Computed values

Task: estimate the PBEsol result for RuWSi2 [P-6m2].
Answer: resistivity times mean free path, ρλ (mean over directions) 13.50 10⁻¹⁶ Ω m², resistivity times mean free path, ρλ (in the basal plane) 11.17 10⁻¹⁶ Ω m², resistivity times mean free path, ρλ (along c) 23.16 10⁻¹⁶ Ω m² and Poisson's ratio (Hill average) 0.351

Q: What does OFR2 give for Al2TaHf [P4/mmm]?
A: The volume is 17 Å³/atom.

Q: What does LDA give for Pb3S2Se [C2/c] (-0.8% isotropic strain within the (001) plane)?
A: The volume is 26 Å³/atom.

Task: estimate the HSE06 result for Al4ZnSb4S [R3m] (remark: without LO-TO splitting).
Answer: highest zone-center phonon 441 cm-1

Task: estimate the HSE06 result for VMg3O4 [P2/c] (-2.4% isotropic strain within the (100) plane).
Answer: lowest optical phonon at the zone centre (negative if imaginary) 224.5 cm⁻¹

Q: What does PET-MAD-S 1.6 (machine-learned potential) give for Na2Al2Po3Te [Fmm2]?
A: The formation energy is -0.7 eV/atom.

Q: What does MACE-MPA-0 (machine-learned potential) give for Na4K4SOSe2 [I4mm] (remark: doubtful: the cell and its end members may not have kept one structure)?
A: The energy of mixing from K2Na2SSe and K2Na2OSe in the P4mm structure is 0.805 meV/atom.

Q: What does PBEsol on HSE06 bands + spin-orbit coupling give for 4H-stannic sulfide (uniaxially strained by -3.6% along [11-20])?
A: The electron mobility at 300 K (mean over directions) is 105.5 cm²/(V s), the electron mobility at 300 K (along the stress) is 96.96 cm²/(V s), the electron mobility at 300 K (across the stress, on average) is 109.7 cm²/(V s), the hole mobility at 300 K (mean over directions) is 36.41 cm²/(V s), the hole mobility at 300 K (along the stress) is 85.34 cm²/(V s) and the hole mobility at 300 K (across the stress, on average) is 11.95 cm²/(V s).
Experiment gives SnS2 (P-3m1) an electron mobility of 46 cm²/(V s) (single crystal, 298 K, n-type, vapor transport, annealed 500 C in <1 atm sulfur).

Task: estimate the r2SCAN result for GaAlAgKS4 [I-4].
Answer: electron effective mass 0.27 m_e

Q: What does PET-OMat-S+D3(BJ) (machine-learned potential) give for ordered Ba0.8Ca0.2Te [I4/mmm]?
A: The volume is 41 Å³/atom.

Q: What does r2SCAN give for WNb5C3 [P3m1]?
A: The formation energy is -0.5 eV/atom.

Task: estimate the r2SCAN result for LiAlS2 [I-42d].
Answer: volume 20 Å³/atom